Computed values

a-Al2O3 with a surface OH coverage of 7.2 per nm², reaction [C5H9O2]* + MoO2Cl2 → Cl* + [C5H9O2]MoO2Cl at a full inhibitor layer of pivalic acid (bound by tBuCOOH + OH* → C5H9O2* + H2O; 3.6 per nm²), less one molecule per cell,, 1.11 nm² supercell, gas pressure 10 Pa; transition-state theory on rev-vdW-DF2//r2SCAN+rVV10 (remark: not checked against measurements; from a constrained structure, not a true saddle; one patch of a glass that a learned potential made; the products lie above the transition state; the slab has a lower form; with estimated vibrations); log10 of the surface reaction rate constant relative to the adsorbed state, k in s⁻¹, T = 400 °C -2.1
2H-molybdenum disulphide (space group P6_3/mmc), N_S-H_i associate, 2H polytype, at the measured lattice, charge 0, C3v symmetry, atom: the defect's H, with 1 N as neighbours; r2SCAN meta-GGA; highest single-atom vibrational wavenumber with all other atoms frozen 3334 cm^-1; single-atom vibrational frequency along the axis of intermediate stiffness with all other atoms frozen 850 cm^-1; ν̃_E (softest axis, all other atoms fixed) 848 cm^-1
β-Si3N4(0001) with 6.0 NH2 and 6.0 NH per nm², etch step (*N)2Si(OH)2 + H2O(g) → (*N)Si(OH)3 + *NH (H2O breaking the Si-N back bond; once the site has reacted with 1 H2O; the site also has a dative bond to *NH2), 1.50 nm² cell; transition-state theory on r2SCAN+rVV10 (remark: this method missed its lab check on barriers; a higher saddle may lie on the way; a lower path may exist); log10 of the rate per empty site in s⁻¹ for gas-phase reactant at 1 Torr crossing the barrier at 25 °C -8.2; log10 of the rate per empty site in s⁻¹ for gas-phase reactant at 1 Torr crossing the barrier at 250 °C -4.0; log10 of the rate per empty site in s⁻¹ for gas-phase reactant at 1 Torr crossing the barrier at 600 °C -1.6; log10 of the first-order rate constant in s⁻¹ for reaction of the adsorbed reactant at 25 °C -6.9; log10 of the first-order rate constant in s⁻¹ for reaction of the adsorbed reactant at 250 °C 1.1; log10 of the first-order rate constant in s⁻¹ for reaction of the adsorbed reactant at 600 °C 5.3
Si(100)-(2×1):H (one H per dimer atom), reaction Si-H* + Si2Cl6 → Si-Cl* + SiH(SiCl3)Cl2 (ligand's swap with surface hydrogen; SiCl3 = trichlorosilyl), slab area 1.18 nm² per cell; transition-state theory on HSE06-D3(BJ)//r2SCAN+rVV10 with a ωB97M-V cluster correction (remark: not checked against measurements); log10 reaction rate (s⁻¹ per free site, from the gas, 1 Torr, 100 °C) -13.9; log10 reaction rate (s⁻¹ per free site, from the gas, 1 Torr, 200 °C) -10.9; log10 reaction rate (s⁻¹ per free site, from the gas, 1 Torr, 300 °C) -8.9; log10 reaction rate (s⁻¹ per free site, from the gas, 1 Torr, 400 °C) -7.5; log10 of the first-order rate constant in s⁻¹ for barrier crossing from the adsorbed state at 100 °C -9.7; log10 of the first-order rate constant in s⁻¹ for barrier crossing from the adsorbed state at 200 °C -5.0
single Sr atom on free-standing graphene with an O-doped divacancy (4 rim C atoms replaced by O), as adsorbed; r2SCAN+rVV10 (remark: this method missed its lab check); distance from the sheet's mid-plane 1.20 angstrom
one Mo adatom on free-standing monolayer h-BN with a four-atom hole (one N and its three neighbours) whose 6 rim atoms each carry one H; RPBE on r2SCAN+rVV10 geometries (remark: not checked against measurements; assumes that the spin changes freely); energy barrier for passing through the monolayer from the landing site 1.68 eV
Ru (0001), bare, reaction Ru(EtCp)(NC4H4) → C11H12NRu* + H* (by C-H scission; Ru(EtCp)(NC4H4) = (ethylcyclopentadienyl)(pyrrolyl)ruthenium) at a full inhibitor layer of acetylacetone (enol) (bound by Hacac → C5H7O2* + ½ H2; 2.5 per nm²), simulation cell cross-section 1.57 nm²; r2SCAN+rVV10 (remark: a spectator ligand has slipped on or left its metal; an unconfirmed saddle; other bonds change too; the inhibitors move aside, over an unknown barrier); atoms-in-molecules (AIM) charge of the reacting Ru atom at the transition state 0.08 e; atoms-in-molecules (AIM) charge of the reacting C atom at the transition state -0.25 e; atoms-in-molecules (AIM) charge of the reacting H atom at the transition state -0.01 e
CaCu5-type SrCu5; GGA-PBEsol (remark: not checked against measurements); Sharvin conductance per unit area through the (0001) plane 0.851 ×10¹⁵ S/m²; Sharvin conductance per unit area through the (10-10) plane 0.608 ×10¹⁵ S/m²; Sharvin conductance per unit area through the (11-20) plane 0.636 ×10¹⁵ S/m²; Sharvin conductance per unit area through the (10-11) plane 0.824 ×10¹⁵ S/m²; ballistic conductance per area, mean over all planes 0.737 ×10¹⁵ S/m²
a-In–Ga–Zn–O with cation ratio In:Ga:Zn = 1:1:4, O atom (bonded to 2 In and 2 Zn; 2.84 Å from the defect) at interstitial H (charge -1; as H on metal; nearest metals In at 1.8 Å, In at 2.0 Å, Zn at 3.0 Å, Zn at 3.0 Å and Zn at 3.2 Å); r2SCAN meta-GGA (remark: not checked against measurements; a learned potential made the glass; usually not the lowest form at this charge; includes a lasting rearrangement of the glass; without the cell's charged background, about 0.2 eV higher per unit of positive charge; with the core hole its sign may differ); O 1s BE shift (initial state only) vs. mean O BE of the defect-free film -0.47 eV; change in the atom's initial-state O 1s binding energy on introducing the defect -0.20 eV
V_O close to the interface in SiO2/Si(001) model 2, 1.4 Å into the Si from interface 1, total charge 0, reaction: Si-Si + H2 → Si-H + H-Si; HISS (remark: one path at one site in one model; may include a change elsewhere in the stack; not checked against measurements); activation energy of the reverse reaction 2.16 eV
F-doped rutile TiO2 with 4 F replacing O and 1 Ti vacancy per 16 formula units, energetically most favorable arrangement found, stress-free (P1), referred to the ideal rutile cell with a ≤ b; GGA-PBEsol (remark: the same calculation in r2SCAN+rVV10 missed its lab check; the cell is polar, so this may be a frozen ferroelectric's response; undoped rutile TiO2 comes out much too soft); soft phonon frequency for polarization along a 53 cm^-1; frequency of the b-polarised soft phonon 53 cm^-1; soft-mode frequency ω_s in the c direction 53 cm^-1; fraction of the a-axis ionic permittivity due to the soft mode 0.29; relative contribution of the soft mode to the lattice dielectric constant along b 0.47; c-axis soft-mode contribution normalized to the c-axis ionic dielectric constant 0.10
hafnia (space group Pca2_1), Al_Hf center, charge +1, spin 1, about C1 symmetry, nucleus: O with 1 Al at 2.02 Å and 2 Hf at 2.16 to 2.31 Å, with the most spin, mean of 2 alike; HSE06 hybrid DFT (remark: a lower, rearranged state exists; the electron may be partly the host's own); isotropic hyperfine interaction with the oxygen-17 nucleus -24.8 MHz; ¹⁷O dipolar hyperfine coupling T (A∥ = a_iso + 2T) -61.3 MHz; nuclear quadrupole coupling constant of ¹⁷O -13.4 MHz; quadrupole asymmetry parameter 0.19; atomic spin population (Voronoi partitioning) 0.815 electrons; s contribution to the site's PAW-sphere spin magnetisation 0.012 electrons
unimolecular decomposition of CF3CHF(g) to C2HF3(g) and F(g), parent molecule: 1,2,2,2-tetrafluoroethyl radical; r2SCAN-D4//ωB97X-D3(BJ) (remark: not checked against measurements); bond dissociation energy at 0 K 3.11 eV
unsupported ultrathin film of rutile-phase TiO2 (P42/mnm) consisting of 6 cation planes parallel to (100), 2 by 2 cell, each surface having taken up 3 HF for every 54 Å²; r2SCAN on r2SCAN+rVV10 geometries (remark: not checked against measurements); γ_surf (mean of both faces, relative to the crystal and free HF at 0 K) -0.32 J/m^2; adsorption energy per HF relative to the bare film (negative if favorable) -1.399 eV
ZnO (space group P63mc), S on O's site at the I2 stacking fault on (0001), charge 0; HSE06 on r2SCAN geometries (remark: not checked against measurements); segregation energy at the site closest to the fault plane (negative = bound) -0.108 eV
gas-phase dissociative ionization e⁻ + AlMe2(NHtBu) → AlMe2⁺ + NHtBu + 2 e⁻; B2GP-PLYP-D3(BJ)//ωB97X-D3(BJ) (remark: not checked against measurements); thermochemical threshold E_th(0 K) 10.48 eV